Computed values

PBE gives BeCd$_{2}$Mg$_{2}$Te$_{5}$ [R3m, rhombohedral] a lattice constant a of 4.505 Å and a lattice constant c of 55.93 Å.